Computed values

At the HSE03 level, SnCs₂I₆ double perovskite(111) (20.0 Å thick layer) shows an electron affinity of 5.36 eV.
According to DFT (PBE), a freestanding sheet of MoWO₄ has an electron affinity of 5.32 eV.
In the lab, SiO2 (amorphous) shows an electron affinity of 0.9 eV (298 K). At the PBE+D4 level, the (110) surface of β-cristobalite SiO2 [I-42d] (12.5 Å film) shows an electron affinity of 3.93 eV.
At the PBE0@PBE level, a freestanding sheet of Ga₃SbTe₆ shows an electron affinity of 4.18 eV.
At the PBE+D2 level, a freestanding sheet of GaGeTe [R3̄m, #166] (2-layer stack) shows an electron affinity of 4.13 eV.
At the DFT (PBE) level, a freestanding sheet of Mo₄TeSeS₆ (remark: doubtful) shows an electron affinity of 3.87 eV.
According to HSE06@PBE, the (010) surface of AlInGa4As6 [Cm] (6.1 Å film) has an electron affinity of 4.71 eV.
As measured, ZnO (wurtzite, P63mc) has an electron affinity of 4.35 eV. At the DFT (PBE) level, body-centered tetragonal ZnO(100) (5.6 Å thick layer) shows an electron affinity of 4.06 eV.
Measurements on AlN (phase not stated) find an electron affinity of 1.9 eV (clean surface, approximate). At the rVV10 level, B1 AlN(001) (10.1 Å thick layer) shows an electron affinity of 1.86 eV.
According to DFT (PBEsol), In₃NPAs(112̄0) [P3m1, #156] (6.0 Å thick layer) has an electron affinity of 4.53 eV.
According to HSE06@PBE, AlGaInP₃(112̄0) [P3m1, #156] (4.0 Å thick layer) has an electron affinity of 3.44 eV.
At the DFT-LDA level, a freestanding sheet of ZnI₂ [P4₂/nmc, #137] (layer number N = 1) shows an electron affinity of 3.29 eV.
At the DFT-LDA level, a freestanding sheet of In₂BrI [Amm2, #38] (layer number N = 1) (remark: doubtful) shows an electron affinity of 2.78 eV.
According to r2SCAN meta-GGA, WMgSr₂O₆(100) [I4/m, #87] (5.6 Å thick layer) has an electron affinity of 1.93 eV.
According to HSE06@PBE, ferroelectric TaLiO₃(112̄0) [R3c, #161] (10.3 Å thick layer) has an electron affinity of 2.70 eV.
Experimentally, ZrO2 (phase not stated) has an electron affinity of 2.07 eV. At the vdW-DF-cx level, tetragonal ZrO₂(100) (9.0 Å thick layer) shows an electron affinity of 2.24 eV.
According to DFT (PBE), zinc-blende SiGe(110) [F4̄3m, #216] (hydrogen-terminated film, 9.8 Å thick) has an electron affinity of 3.43 eV.
At the DFT-LDA level, a (0001) film of Si3N4 (about 7 Å thick, with As for the outermost N) shows an electron affinity of 4.39 eV.
According to rSCAN, a (111)-oriented slab of Mg₂Ge (ca. 11 Å thick, outermost magnesium exchanged for beryllium) has an electron affinity of 4.54 eV.
According to HSE06@PBE, BiCsF₆(112̄0) [R3̄, #148] (12.0 Å thick layer) has an electron affinity of 6.08 eV.
According to HSE06@PBE, a freestanding sheet of InBi₂SbTe₆ (remark: doubtful) has an electron affinity of 4.74 eV.
According to RPBE, AlNaSi(100) [P4/nmm, #129] (4.1 Å thick layer) has an electron affinity of 2.71 eV.
According to DFT (PBEsol), rutile GeO₂(001) (8.7 Å thick layer) has an electron affinity of 6.44 eV.
According to PBE0@PBE, the (111) surface of vacancy-ordered double perovskite Cs2PbCl6 [Fm-3m] (12.5 Å film) has an electron affinity of 4.99 eV.